Computed values

r2SCAN with spin–orbit coupling run on CuMnSeS (R3m) finished: magnetic anisotropy constant = 0.066 MJ/m³, magnetic anisotropy energy = 0.034 meV per magnetic atom
r2SCAN with spin–orbit coupling run on MoSiP3O11 (R-3c, rhombohedral) finished: magnetic anisotropy constant = -0.22 MJ/m³, magnetic anisotropy energy = -0.29 meV per magnetic atom
r2SCAN with spin–orbit coupling run on MnLaCsS3 (Cmcm, orthorhombic) finished: magnetic anisotropy constant = 0.0010 MJ/m³, magnetic anisotropy energy = 0.0011 meV per magnetic atom
r2SCAN with spin–orbit coupling run on CaFe2Ga9 (P6/mmm) finished: magnetic anisotropy constant = 0.027 MJ/m³, magnetic anisotropy energy = 0.017 meV per magnetic atom
r2SCAN with spin–orbit coupling run on Mo2CrRh9 (P4/mmm) finished: magnetic anisotropy constant = 0.17 MJ/m³, magnetic anisotropy energy = 0.18 meV per magnetic atom
r2SCAN with spin–orbit coupling run on Pd3Pt (I4/mmm) finished: magnetic anisotropy constant = 1.04 MJ/m³, magnetic anisotropy energy = 0.097 meV per magnetic atom, magnetic anisotropy field = 7.9 T, magnetic hardness parameter = 3.44, bound on the energy product = 22 kJ/m³
r2SCAN with spin–orbit coupling run on BaEu2P2O8 (R-3m, rhombohedral) finished: magnetic anisotropy constant = -0.56 MJ/m³, magnetic anisotropy energy = -0.30 meV per magnetic atom
r2SCAN with spin–orbit coupling run on Fe2Rh5Zn (I4/mmm) finished: magnetic anisotropy constant = 0.65 MJ/m³, magnetic anisotropy energy = 0.22 meV per magnetic atom
r2SCAN with spin–orbit coupling run on D019 Co3Pt (P63/mmc) finished: magnetic anisotropy constant = -2.82 MJ/m³, magnetic anisotropy energy = -0.28 meV per magnetic atom [observed: magnetic anisotropy constant 2 MJ/m³ (hexagonal)]
r2SCAN with spin–orbit coupling run on PtPd14Mn (Amm2, orthorhombic) finished: magnetic anisotropy constant = 0.90 MJ/m³, magnetic anisotropy energy = 1.4 meV per magnetic atom, magnetic anisotropy field = 4.7 T, magnetic hardness parameter = 2.20, bound on the energy product = 47 kJ/m³
r2SCAN with spin–orbit coupling run on AuCuV2 (P4mm, tetragonal) finished: magnetic anisotropy constant = 0.87 MJ/m³, magnetic anisotropy energy = 0.16 meV per magnetic atom
r2SCAN with spin–orbit coupling run on Ru5FeV6 (Immm, orthorhombic) finished: magnetic anisotropy constant = 0.073 MJ/m³, magnetic anisotropy energy = 0.010 meV per magnetic atom
r2SCAN with spin–orbit coupling run on ZnCo3V2 (P4/mmm, tetragonal) finished: magnetic anisotropy constant = -0.19 MJ/m³, magnetic anisotropy energy = -0.028 meV per magnetic atom
r2SCAN with spin–orbit coupling run on Mn3Se2S4 (P3m1, trigonal) finished: magnetic anisotropy constant = -0.073 MJ/m³, magnetic anisotropy energy = -0.026 meV per magnetic atom
r2SCAN with spin–orbit coupling run on CoFe2Zr3 (Cmmm, orthorhombic) finished: magnetic anisotropy constant = 0.22 MJ/m³, magnetic anisotropy energy = 0.046 meV per magnetic atom, magnetic anisotropy field = 2.6 T, magnetic hardness parameter = 2.45, bound on the energy product = 9 kJ/m³
r2SCAN with spin–orbit coupling run on V2IrS4 (C2/m, monoclinic) finished: magnetic anisotropy constant = 1.58 MJ/m³, magnetic anisotropy energy = 0.56 meV per magnetic atom